Simulation summary

[TASK on r²SCAN+rVV10 geometries] 2H-MoSe2 (P63/mmc) with As on 1.56% of the Se sites (5.0×10²⁰ cm⁻³), bulk layered crystal, periodic array of neutral dopants, at the undoped r2SCAN+rVV10 lattice, no spin-orbit coupling (remark: the same calculation in HSE06 missed its lab check): optical effective mass (undoped host with as many holes in rigid bands) = 0.947 m_e, unscreened plasma energy (undoped host with as many holes in rigid bands) = 0.857 eV
[TASK on r²SCAN geometries] 3C-SiC:N (F-43m, 0.926% of C sites, [N] = 4.5×10²⁰ cm⁻³), periodic array of neutral dopants, at the undoped r2SCAN lattice, no spin-orbit coupling (remark: the same calculation in HSE06 missed its lab check): optical effective mass (undoped host with as many electrons in rigid bands) = 0.308 m_e, unscreened plasma energy (undoped host with as many electrons in rigid bands) = 1.42 eV
[r2SCAN meta-GGA] Si3Ge in the P-4m2 structure with 12.5% Ga occupancy of the Ge sublattice (1.5×10²¹ cm⁻³), ordered alloy, periodic array of neutral dopants, at the undoped r2SCAN lattice, no spin-orbit coupling (remark: the same calculation in HSE06 missed its lab check): optical effective mass (undoped host with as many holes in rigid bands) = 0.373 m_e, unscreened plasma energy (undoped host with as many holes in rigid bands) = 2.36 eV
[LAK on r²SCAN geometries] Si3Ge:P (host space group P-4m2, [P] = 1.9×10²⁰ cm⁻³, 1.56% of Ge sites), ordered alloy, periodic array of neutral dopants, at the undoped r2SCAN lattice, no spin-orbit coupling (remark: the same calculation in HSE06 missed its lab check): optical effective mass (undoped host with as many electrons in rigid bands) = 0.443 m_e, unscreened plasma energy (undoped host with as many electrons in rigid bands) = 0.766 eV
[TASK on r²SCAN geometries] SiC (polytype 3C, space group F-43m, dopant Al, Si-site dopant occupancy 6.25%, concentration 3.0×10²¹ cm⁻³), periodic array of neutral dopants, at the undoped r2SCAN lattice, no spin-orbit coupling (remark: the same calculation in HSE06 missed its lab check): optical effective mass (undoped host with as many holes in rigid bands) = 0.698 m_e, unscreened plasma energy (undoped host with as many holes in rigid bands) = 2.44 eV
[LAK on r²SCAN geometries] 4H-SiC (P63mc) with P on 1.56% of the C sites (7.6×10²⁰ cm⁻³), periodic array of neutral dopants, site beside 4 Si (hexagonal), at the undoped r2SCAN lattice, site symmetry 3m, no spin-orbit coupling (remark: the same calculation in HSE06 missed its lab check; another form is close in energy, and other methods may prefer it): optical effective mass (undoped host with as many electrons in rigid bands) = 0.433 m_e, unscreened plasma energy (undoped host with as many electrons in rigid bands) = 1.55 eV
[LAK on r²SCAN geometries] Si3Ge in the P-4m2 structure with 12.5% Te occupancy of the Ge sublattice (1.5×10²¹ cm⁻³), ordered alloy, periodic array of neutral dopants, at the undoped r2SCAN lattice, no spin-orbit coupling (remark: the same calculation in HSE06 missed its lab check): optical effective mass (undoped host with as many electrons in rigid bands) = 0.470 m_e, unscreened plasma energy (undoped host with as many electrons in rigid bands) = 2.97 eV
[r²SCAN on r²SCAN+rVV10 geometries] 2H-WS2 (P63/mmc) with Cl on 6.25% of the S sites (2.3×10²¹ cm⁻³), bulk layered crystal, periodic array of neutral dopants, at the undoped r2SCAN+rVV10 lattice, no spin-orbit coupling (remark: the same calculation in HSE06 missed its lab check; the sampled k-points may miss some valleys): optical effective mass (undoped host with as many electrons in jellium) = 0.640 m_e, unscreened plasma energy (undoped host with as many electrons in jellium) = 2.23 eV
[r2SCAN meta-GGA] Si3Ge (P-4m2) with Al on 1.04% of the Si sites (3.8×10²⁰ cm⁻³), ordered alloy, periodic array of neutral dopants, site beside 2 Si and 2 Ge, at the undoped r2SCAN lattice, site symmetry mm2, no spin-orbit coupling (remark: the same calculation in HSE06 missed its lab check; another form is close in energy, and other methods may prefer it): optical effective mass (undoped host with as many holes in rigid bands) = 0.324 m_e, unscreened plasma energy (undoped host with as many holes in rigid bands) = 1.27 eV
[HSE06 on r²SCAN+rVV10 geometries] V-doped 2H-MoS2 (P63/mmc) with 4.17% of Mo sites substituted (7.7×10²⁰ cm⁻³), bulk layered crystal, periodic array of neutral dopants, at the undoped r2SCAN+rVV10 lattice, no spin-orbit coupling (remark: this method missed its lab check): optical effective mass (undoped host with as many holes in rigid bands) = 0.802 m_e, unscreened plasma energy (undoped host with as many holes in rigid bands) = 1.15 eV
[HSE06 on r²SCAN+rVV10 geometries] 2H-phase MoSe2 (P63/mmc) with 6.25% substitution of As for Se (dopant density 2.0×10²¹ cm⁻³), bulk layered crystal, periodic array of neutral dopants, at the undoped r2SCAN+rVV10 lattice, no spin-orbit coupling (remark: this method missed its lab check): optical effective mass (undoped host with as many holes in rigid bands) = 0.971 m_e, unscreened plasma energy (undoped host with as many holes in rigid bands) = 1.69 eV
[HSE06 on r²SCAN geometries] Te-substituted Si3Ge (P-4m2, 6.25% of Ge atoms replaced, dopant density 7.5×10²⁰ cm⁻³), ordered alloy, periodic array of neutral dopants, at the undoped r2SCAN lattice, no spin-orbit coupling (remark: this method missed its lab check): optical effective mass (undoped host with as many electrons in rigid bands) = 0.446 m_e, unscreened plasma energy (undoped host with as many electrons in rigid bands) = 2.16 eV
[LAK on r²SCAN geometries] 3C-SiC:P (F-43m, 0.926% of Si sites, [P] = 4.5×10²⁰ cm⁻³), periodic array of neutral dopants, at the undoped r2SCAN lattice, no spin-orbit coupling (remark: the same calculation in HSE06 missed its lab check): optical effective mass (undoped host with as many electrons in rigid bands) = 0.337 m_e, unscreened plasma energy (undoped host with as many electrons in rigid bands) = 1.35 eV
[r2SCAN meta-GGA] SiGe (space group F-43m) doped with 8.7×10²⁰ cm⁻³ Sb occupying 3.7% of the Ge sublattice, ordered alloy, periodic array of neutral dopants, at the undoped r2SCAN lattice, no spin-orbit coupling (remark: the same calculation in HSE06 missed its lab check): optical effective mass (undoped host with as many electrons in rigid bands) = 0.377 m_e, unscreened plasma energy (undoped host with as many electrons in rigid bands) = 1.78 eV
[r²SCAN on r²SCAN+rVV10 geometries] Cl-doped 2H-MoSe2 (P63/mmc) with 2.08% of Se sites substituted (6.7×10²⁰ cm⁻³), bulk layered crystal, periodic array of neutral dopants, at the undoped r2SCAN+rVV10 lattice, no spin-orbit coupling (remark: the same calculation in HSE06 missed its lab check): optical effective mass (undoped host with as many electrons in rigid bands) = 0.677 m_e, unscreened plasma energy (undoped host with as many electrons in rigid bands) = 1.17 eV
[TASK on r²SCAN geometries] Si3Ge (P-4m2) with As on 2.08% of the Ge sites (2.5×10²⁰ cm⁻³), ordered alloy, periodic array of neutral dopants, at the undoped r2SCAN lattice, no spin-orbit coupling (remark: the same calculation in HSE06 missed its lab check; the sampled k-points may miss some valleys): optical effective mass (undoped host with as many electrons in jellium) = 0.446 m_e, unscreened plasma energy (undoped host with as many electrons in jellium) = 0.881 eV
[HSE06 on r²SCAN geometries] 4H-SiC (space group P6₃mc) in which Bi replaces 2.78% of the C atoms (1.3×10²¹ cm⁻³), periodic array of neutral dopants, site beside 4 Si (hexagonal), at the undoped r2SCAN lattice, site symmetry 3m, no spin-orbit coupling (remark: this method missed its lab check; another form is close in energy, and other methods may prefer it; dopant states pin the Fermi level, so the carrier count is an estimate): optical effective mass (undoped host with as many electrons in rigid bands) = 0.428 m_e, unscreened plasma energy (undoped host with as many electrons in rigid bands) = 1.97 eV
[r2SCAN meta-GGA] SiGe (space group F-43m) doped with 2.2×10²⁰ cm⁻³ Sb occupying 0.926% of the Ge sublattice, ordered alloy, periodic array of neutral dopants, at the undoped r2SCAN lattice, no spin-orbit coupling (remark: the same calculation in HSE06 missed its lab check): optical effective mass (undoped host with as many electrons in rigid bands) = 0.315 m_e, unscreened plasma energy (undoped host with as many electrons in rigid bands) = 0.974 eV
[r²SCAN on r²SCAN+rVV10 geometries] 2H-phase WSe2 (P63/mmc) with 6.25% substitution of P for Se (dopant density 2.0×10²¹ cm⁻³), bulk layered crystal, periodic array of neutral dopants, at the undoped r2SCAN+rVV10 lattice, no spin-orbit coupling (remark: the same calculation in HSE06 missed its lab check): optical effective mass (undoped host with as many holes in rigid bands) = 0.904 m_e, unscreened plasma energy (undoped host with as many holes in rigid bands) = 1.75 eV
[LAK on r²SCAN+rVV10 geometries] 2H-MoS2 (P63/mmc) with As on 2.08% of the S sites (7.7×10²⁰ cm⁻³), bulk layered crystal, periodic array of neutral dopants, at the undoped r2SCAN+rVV10 lattice, no spin-orbit coupling (remark: the same calculation in HSE06 missed its lab check): optical effective mass (undoped host with as many holes in rigid bands) = 0.853 m_e, unscreened plasma energy (undoped host with as many holes in rigid bands) = 1.11 eV
[r²SCAN on r²SCAN+rVV10 geometries] 2H-WSe2 (P63/mmc) with P on 1.56% of the Se sites (5.0×10²⁰ cm⁻³), bulk layered crystal, periodic array of neutral dopants, at the undoped r2SCAN+rVV10 lattice, no spin-orbit coupling (remark: the same calculation in HSE06 missed its lab check): optical effective mass (undoped host with as many holes in rigid bands) = 0.885 m_e, unscreened plasma energy (undoped host with as many holes in rigid bands) = 0.886 eV
[r2SCAN meta-GGA] Sb-substituted Si3Ge (P-4m2, 6.25% of Ge atoms replaced, dopant density 7.5×10²⁰ cm⁻³), ordered alloy, periodic array of neutral dopants, at the undoped r2SCAN lattice, no spin-orbit coupling (remark: the same calculation in HSE06 missed its lab check): optical effective mass (undoped host with as many electrons in rigid bands) = 0.444 m_e, unscreened plasma energy (undoped host with as many electrons in rigid bands) = 1.53 eV
[LAK on r²SCAN geometries] Si3Ge:P (host space group P-4m2, [P] = 3.8×10²⁰ cm⁻³, 3.12% of Ge sites), ordered alloy, periodic array of neutral dopants, at the undoped r2SCAN lattice, no spin-orbit coupling (remark: the same calculation in HSE06 missed its lab check; the sampled k-points may miss some valleys): optical effective mass (undoped host with as many electrons in jellium) = 0.440 m_e, unscreened plasma energy (undoped host with as many electrons in jellium) = 1.09 eV
[TASK on r²SCAN geometries] SiGe (space group F-43m) doped with 2.2×10²⁰ cm⁻³ Sb occupying 0.926% of the Si sublattice, ordered alloy, periodic array of neutral dopants, at the undoped r2SCAN lattice, no spin-orbit coupling (remark: the same calculation in HSE06 missed its lab check): optical effective mass (undoped host with as many electrons in rigid bands) = 0.306 m_e, unscreened plasma energy (undoped host with as many electrons in rigid bands) = 0.988 eV
[r²SCAN on r²SCAN+rVV10 geometries] 2H-MoSe2 (P63/mmc) with Ta on 12.5% of the Mo sites (2.0×10²¹ cm⁻³), bulk layered crystal, periodic array of neutral dopants, at the undoped r2SCAN+rVV10 lattice, no spin-orbit coupling (remark: the same calculation in HSE06 missed its lab check; the sampled k-points may miss some valleys): optical effective mass (undoped host with as many holes in jellium) = 1.07 m_e, unscreened plasma energy (undoped host with as many holes in jellium) = 1.61 eV
[TASK on r²SCAN geometries] SiC (polytype 3C, space group F-43m, dopant Sb, Si-site dopant occupancy 6.25%, concentration 3.0×10²¹ cm⁻³), periodic array of neutral dopants, at the undoped r2SCAN lattice, no spin-orbit coupling (remark: the same calculation in HSE06 missed its lab check): optical effective mass (undoped host with as many electrons in rigid bands) = 0.385 m_e, unscreened plasma energy (undoped host with as many electrons in rigid bands) = 3.29 eV
[r²SCAN on r²SCAN+rVV10 geometries] 2H-WS2 (P63/mmc) with Br on 6.25% of the S sites (2.3×10²¹ cm⁻³), bulk layered crystal, periodic array of neutral dopants, at the undoped r2SCAN+rVV10 lattice, no spin-orbit coupling (remark: the same calculation in HSE06 missed its lab check): optical effective mass (undoped host with as many electrons in rigid bands) = 0.644 m_e, unscreened plasma energy (undoped host with as many electrons in rigid bands) = 2.22 eV
[r²SCAN on r²SCAN+rVV10 geometries] 2H-phase MoS2 (P63/mmc) with 12.5% substitution of Ta for Mo (dopant density 2.3×10²¹ cm⁻³), bulk layered crystal, periodic array of neutral dopants, at the undoped r2SCAN+rVV10 lattice, no spin-orbit coupling (remark: the same calculation in HSE06 missed its lab check): optical effective mass (undoped host with as many holes in rigid bands) = 0.963 m_e, unscreened plasma energy (undoped host with as many holes in rigid bands) = 1.82 eV
[LAK on r²SCAN geometries] SiGe (space group F-43m) doped with 2.2×10²⁰ cm⁻³ In occupying 0.926% of the Ge sublattice, ordered alloy, periodic array of neutral dopants, at the undoped r2SCAN lattice, no spin-orbit coupling (remark: the same calculation in HSE06 missed its lab check): optical effective mass (undoped host with as many holes in rigid bands) = 0.304 m_e, unscreened plasma energy (undoped host with as many holes in rigid bands) = 0.991 eV
[LAK on r²SCAN+rVV10 geometries] Nb-doped 2H-WS2 (P63/mmc) with 4.17% of W sites substituted (7.7×10²⁰ cm⁻³), bulk layered crystal, periodic array of neutral dopants, at the undoped r2SCAN+rVV10 lattice, no spin-orbit coupling (remark: the same calculation in HSE06 missed its lab check): optical effective mass (undoped host with as many holes in rigid bands) = 0.776 m_e, unscreened plasma energy (undoped host with as many holes in rigid bands) = 1.17 eV
[r²SCAN on r²SCAN+rVV10 geometries] Ta-doped 2H-MoTe2 (P63/mmc) with 3.12% of Mo sites substituted (4.1×10²⁰ cm⁻³), bulk layered crystal, periodic array of neutral dopants, at the undoped r2SCAN+rVV10 lattice, no spin-orbit coupling (remark: the same calculation in HSE06 missed its lab check; the sampled k-points may miss some valleys): optical effective mass (undoped host with as many holes in jellium) = 1.33 m_e, unscreened plasma energy (undoped host with as many holes in jellium) = 0.647 eV
[r²SCAN on r²SCAN+rVV10 geometries] As-doped 2H-WS2 (P63/mmc) with 1% of S sites substituted (3.7×10²⁰ cm⁻³), bulk layered crystal, periodic array of neutral dopants, at the undoped r2SCAN+rVV10 lattice, no spin-orbit coupling (remark: the same calculation in HSE06 missed its lab check): optical effective mass (undoped host with as many holes in rigid bands) = 0.712 m_e, unscreened plasma energy (undoped host with as many holes in rigid bands) = 0.844 eV